Computed values

Within HSE06+D3(BJ)//r2SCAN+rVV10, a single S adatom on monolayer 1T-HfS2 (remark: not checked against measurements) is found to have an E$_{ads}$ (vs. isolated atom, negative = bound) of -2.200 eV.
a Si adatom on Rh(100) was studied in DFT (PBEsol) (remark: not checked against measurements), where its E$_{ads}$ (vs. isolated atom, negative = bound) equals -7.133 eV.
Within r2SCAN+rVV10, an adsorbed Al monomer on Cu(111) stretched biaxially by 3% (remark: this method missed its lab check on metal adatoms) is found to have an E$_{ads}$ (vs. isolated atom, negative = bound) of -3.319 eV.
one Au atom on an otherwise adsorbate-free monoclinic ZrO$_2$(-111) slab was studied in HSE06+D3(BJ)//r2SCAN+rVV10 (remark: the same calculation in r2SCAN+rVV10 missed its lab check on metal adatoms), where its E$_{ads}$ (vs. isolated atom, negative = bound) equals -1.143 eV.
a single W adatom on Ru(0001) with Mg in a quarter of its top layer was studied in DFT (PBEsol) (remark: the same calculation in r2SCAN+rVV10 missed its lab check on metal adatoms; the added element's arrangement is assumed), where its E$_{ads}$ (vs. isolated atom, negative = bound) equals -8.080 eV.
a Sb adatom on Re(0001) was studied in RPBE (remark: not checked against measurements), where its E$_{ads}$ (vs. isolated atom, negative = bound) equals -3.528 eV.
a single Y adatom on diamond(111), with one H on each top C atom was studied in rev-vdW-DF2 (remark: the same calculation in r2SCAN+rVV10 missed its lab check on metal adatoms), where its E$_{ads}$ (vs. isolated atom, negative = bound) equals -0.254 eV.
Within r2SCAN+rVV10, an individual Ge adatom on the TiN(111) slab whose next-layer N sites are saturated with adsorbed NH (remark: not checked against measurements; an idealized termination) is found to have an E$_{ads}$ (vs. isolated atom, negative = bound) of -3.145 eV.
a single Mg adatom on Si(100)-(2×1), with one OH and one H on each dimer, and every OH on the same side of the row was studied in r2SCAN+rVV10 (remark: this method missed its lab check on metal adatoms; the adatom is only metastable, as it can react with the surface; may depend on the cell and k-mesh), where its E$_{ads}$ (vs. isolated atom, negative = bound) equals -0.883 eV.
Within DFT (PBEsol), a Si adatom on W(211) (remark: not checked against measurements) is found to have an E$_{ads}$ (vs. isolated atom, negative = bound) of -6.610 eV.
a single Y adatom on monolayer MoTe2 was studied in HSE06+D3(BJ)//r2SCAN+rVV10 (remark: the same calculation in r2SCAN+rVV10 missed its lab check on metal adatoms), where its E$_{ads}$ (vs. isolated atom, negative = bound) equals -2.117 eV.
a single Pd adatom on bare ZrN(100) was studied in rev-vdW-DF2 (remark: the same calculation in r2SCAN+rVV10 missed its lab check on metal adatoms; the program warned about an electronic state), where its E$_{ads}$ (vs. isolated atom, negative = bound) equals -3.145 eV.